First-principles data

LiMgZnVO₄ (P4₁) | r2SCAN+U | formation energy per atom -2.38 eV/atom
Mg2Ag (I4/mcm) | r²SCAN | magnetic moment per atom 0.00 μB per atom
Nb₂GeC MAX phase (P6₃/mmc) | r²SCAN | atomic volume 14.3 A^3/atom
BaAgSF (P4/nmm) | HSE | computed lowest direct bandgap 2.52 eV